Compound  Symmetry  Case  Method  Remark  Result
D022 tantalum trialuminide  -  Sn at the Ta position (Sn_Ta), sublattice concentration 1/9  r²SCAN+rVV10  -  density of states within about 0.4 eV of the Fermi level 0.269 states/eV per atom
Si2GeSn  P3m1  Mg at the Sn position (Mg_Sn) (next to 3 Ge and 1 Si), sublattice concentration 1/12  r²SCAN+SOC  doubtful  substitution energy 0.47 eV
MoPt2Si2Ge  -  slab model of the (010) surface, thickness t ≈ 9 Å (ordered-cell indices), Sn substitution at the outermost Si sites  HSE06 hybrid DFT  -  calculated band gap 0.00 eV
tetragonal silicon(IV) sulfide  -  Se at the Si position (Se_Si), sublattice concentration 1/8  HSE03  doubtful  calculated widest gap near the Fermi level 1.213 eV
CaZn2GaAl  I-4m2  -  GGA-PBEsol  -  density of states within about 0.4 eV of the Fermi level 0.343 states/eV per atom
GaAl2N2P  P1  -  HISS  -  calculated widest gap near the Fermi level 1.142 eV; calculated gap between filled and empty levels 1.142 eV
MgSn3O4  I4mm  isolated sheet, 1-layer-thick film  DFT-LDA  -  calculated smallest direct gap 1.263 eV
Sr3Pd4Bi2Sb2  P-3m1  -  HSE06 hybrid DFT  -  formation energy -0.85 eV/atom
Ba2Mg6Ga3  P31m  neutral Ga vacancy (V_Ga), 33-atom supercell, referenced to the pure elements  r2SCAN meta-GGA  doubtful: it includes the strain energy of another functional's geometry  formation energy 0.86 eV
NiCu3  C2/m  neutral O interstitial (O_i), 32-atom simulation cell, Ni-rich chemical potentials  r2SCAN meta-GGA  -  formation energy 0.21 eV
RbMgBO3  P213  neutral B self-interstitial (B_i), 24-site supercell  r2SCAN meta-GGA  -  net spin moment of the cell 1 μB; largest spin moment on one atom 0.122 μB; median energy of the optical transitions 11.80 eV
In3Ga5As8  Fmm2  neutral Ga antisite on the In site (Ga_In) (site 2 of 2), 32-atom supercell, referenced to the pure elements  DFT-LDA  doubtful: it includes the strain energy of another functional's geometry  formation energy -0.08 eV
Mn2Co4SnPb  P4/mmm  -  r²SCAN+rVV10  -  density of states within about 0.4 eV of the Fermi level 0.598 states/eV per atom; spin polarisation near the Fermi level -9.15 %; largest spin moment on one atom 3.537 μB; energy of mixing from MnCo2Sn and MnCo2Pb in the Fm-3m structure 1.839 meV/atom
Ru2CuO6  P42/mnm  neutral Cu antisite on the Ru site (Cu_Ru), 36-site supercell  HSE06 hybrid DFT  doubtful: the run may have ended in a false, metastable or unconverged electronic or spin state  density of states within about 0.4 eV of the Fermi level 0.384 states/eV per atom
Sc3HfSn2C2  P3m1  (11-20)-oriented surface, film 8.3 angstroms in thickness  r²SCAN+SOC  -  density of states within about 0.2 eV of the Fermi level 0.370 states/eV per atom
AuAl  P4/nmm  (001)-oriented surface, film 15.8 angstroms in thickness  GGA-PBEsol  -  density of states within about 0.2 eV of the Fermi level 0.248 states/eV per atom